Q: What does scalar-relativistic Hartree-Fock give for a neutral Hf atom interacting with a neutral Bi atom in vacuum (lowest potential curve found, separated-atom asymptote set to zero) (remark: not checked against measurements; lacks spin-orbit coupling, which matters here)?
A: The E_int at R = 1.2 Å is 152.7 eV, the E_int at R = 1.3 Å is 103.1 eV, the E_int at R = 1.4 Å is 70.38 eV, the E_int at R = 1.5 Å is 48.57 eV, the E_int at R = 1.6 Å is 33.66 eV and the E_int at R = 1.8 Å is 15.99 eV.

Task: estimate the scalar-relativistic LDA result for an isolated pair of neutral Cd and Te atoms (lowest electronic state found, relative to the separate atoms) (remark: not checked against measurements).
Answer: E_int at R = 1.4 Å 46.16 eV, E_int at R = 1.5 Å 29.50 eV, E_int at R = 1.6 Å 18.63 eV, E_int at R = 1.8 Å 6.670 eV, E_int at R = 2 Å 1.437 eV and E_int at R = 2.2 Å -0.699 eV